DFT results

With RPBE + transition-state theory with r2SCAN vibrations, we obtain for the Si vacancy on Mo/Si-terminated C11b MoSi2(103) (ideal cut) (remark: the same calculation in r2SCAN missed its lab check on pure metals' adatoms; this ideal face wouldn't be stable in equilibrium; may not be converged with the cell's size) a log10(δD_s / cm³ s⁻¹) at 100 °C across [010], stoichiometric crystal of -48.7, a log10(δD_s / cm³ s⁻¹) at 300 °C across [010], stoichiometric crystal of -34.8 and a log10(δD_s / cm³ s⁻¹) at 400 °C across [010], stoichiometric crystal of -30.9.
Calculations on an In atom (bonded to 5 O; 2.65 Å from the defect) at interstitial H (charge +1; as a hydroxyl; nearest metals Ga at 2.5 Å, In at 2.6 Å, In at 2.9 Å, Ga at 3.1 Å and Ga at 3.2 Å) in amorphous In-Ga-O with In:Ga = 1:1 with LAK on r2SCAN geometries (remark: such values missed their lab check, which had only other elements; a learned potential made the glass) yield a ¹¹⁵In NQCC (C_Q) of 251 MHz.